Calculations on Li2AgAl (F-43m) with optPBE-vdW yield a near-Fermi-level density of states (DOS, window half-width ≈ 0.2 eV) of 0.333 states/eV per atom, an average band velocity magnitude at EF of 9.780 10⁵ m/s, a Drude plasma energy ħω_p averaged over directions of 7.426 eV and a ρ × λ (directional average) of 9.092 10⁻¹⁶ Ω m². With SCAN, we obtain for Ni2SnIn (P4/mmm) a near-Fermi-level density of states (DOS, window half-width ≈ 0.2 eV) of 0.308 states/eV per atom and an average band velocity magnitude at EF of 7.621 10⁵ m/s. Calculations on Cu3Au-type VPt3 (-1.5% uniaxial strain along [001]) with hybrid DFT (HSE06) yield a near-Fermi-level density of states (DOS, window half-width ≈ 0.2 eV) of 0.457 states/eV per atom, a spin polarisation in the vicinity of the Fermi level of 51.52 %, a maximum spin magnetic moment on a single atom of 1.930 μ_B, an elastic strain energy of 2.582 meV per atom and a uniaxial stress σ (positive in tension) of -3.758 GPa. Experimentally, unstrained VPt3 (phase not stated) has an ordered moment of 1 μB (for V, 1.7 K, atomically ordered). Calculations on Mg2ScZn6 (P6/mmm) with DFT (LDA) yield a near-Fermi-level density of states (DOS, window half-width ≈ 0.2 eV) of 0.492 states/eV per atom. With DFT (LDA), we obtain for B4N2PAs (P3m1) (+1.5% shear strain between [11-20] and [0001]) a near-Fermi-level density of states (DOS, window half-width ≈ 0.2 eV) of 0.063 states/eV per atom. With WC, we obtain for AlB4P4Sb (Imm2) a near-Fermi-level density of states (DOS, window half-width ≈ 0.2 eV) of 0.037 states/eV per atom. Calculations on trigonal BaSi2 (-1.5% biaxial strain in the (11-20) plane) with r2SCAN+SOC yield a near-Fermi-level density of states (DOS, window half-width ≈ 0.2 eV) of 0.303 states/eV per atom, an elastic strain energy of 4.119 meV per atom and a mean biaxial stress (tension positive) of -1.752 GPa. Calculations on TaMoAs2 (Imm2) (-2% biaxial strain in the (100) plane) with DFT (r2SCAN) yield a near-Fermi-level density of states (DOS, window half-width ≈ 0.2 eV) of 0.334 states/eV per atom, an average band velocity magnitude at EF of 4.987 10⁵ m/s, a Drude plasma energy ħω_p averaged over directions of 3.788 eV, a ρ × λ (directional average) of 18.35 10⁻¹⁶ Ω m², an elastic strain energy of 13.40 meV per atom and a mean biaxial stress (tension positive) of -6.452 GPa. With DFT-PBEsol, we obtain for Ti6Ga2C (P4/mmm) (-2% uniaxial strain along [001]) a near-Fermi-level density of states (DOS, window half-width ≈ 0.2 eV) of 1.044 states/eV per atom, an elastic strain energy of 2.766 meV per atom and a uniaxial stress σ (positive in tension) of -3.016 GPa. Calculations on Nb2Ni (P6_3/mmc) with SCAN+rVV10 yield a near-Fermi-level density of states (DOS, window half-width ≈ 0.2 eV) of 1.215 states/eV per atom. Calculations on YWO4 (Cmmm) (-2% biaxial strain in the (001) plane) with AM05 yield a near-Fermi-level density of states (DOS, window half-width ≈ 0.2 eV) of 0.396 states/eV per atom. Calculations on FeRhCoSi (F-43m) with rev-vdW-DF2 yield a near-Fermi-level density of states (DOS, window half-width ≈ 0.2 eV) of 1.480 states/eV per atom, an average band velocity magnitude at EF of 1.926 10⁵ m/s, a spin polarisation in the vicinity of the Fermi level of -71.80 % and a maximum spin magnetic moment on a single atom of 2.785 μ_B.